crystal	case	functional	remark	activation barrier from the adsorbed reactant [eV]	energy of the transition state relative to the gas-phase reactant [eV]	energy of the transition state less that on the clean surface, both relative to the gas [eV]
TaF5* → TaF4* + F* on the Al-terminated Al3Ta(110) surface with 5.0 C2H5/nm² preadsorbed	1.4 nm² cell	optB88-vdW//rev-vdW-DF2	the same calculation in rev-vdW-DF2 missed its lab check on clean surfaces' barriers; the layer rearranges into a higher form than its reference, and a lower one may exist	0.15	-0.68	1.55